With RPBE, we obtain for a lone Cu ad-atom directly on TiC(100), with no layer in between (remark: the same calculation in r2SCAN+rVV10 missed its lab check on metal adatoms) an adsorption energy from the free atom (negative if bound) of -1.830 eV.